When a surface Mo atom (bonded to 10 Mo, and to N of the adsorbate; 0.2 Å above the adsorbate-free surface's top heavy atom; one of 3 alike) beside intact adsorbed HfCp(NMe2)3 on bare Mo(110) (coverage 0.89 per nm²) is calculated with PBEsol ΔSCF on r2SCAN+rVV10 geometries (remark: its lab check passed, but had no case like this), the molybdenum 3d5/2 electron binding energy below the Fermi level after calibration against a single experimental peak is 227.84 eV and the Mo 3d5/2 relative binding energy (substrate line set to zero) is -0.05 eV.